Computed values

low-density a-InGaZnO4 (ρ = 5.24 g/cm³), O atom (bonded to 2 In and 1 Zn; 3.83 Å from the defect) at an O vacancy (charge 0; the missing O was bonded to 1 In, 1 Ga and 1 Zn; nearest metals Ga at 1.5 Å, In at 1.9 Å, Zn at 3.0 Å, Zn at 3.4 Å and Zn at 3.7 Å) / r2SCAN (remark: such values missed their lab check; a learned potential made the glass) / NQCC C_Q for ¹⁷O: 4.83 MHz / electric-field-gradient (EFG) asymmetry η: 0.34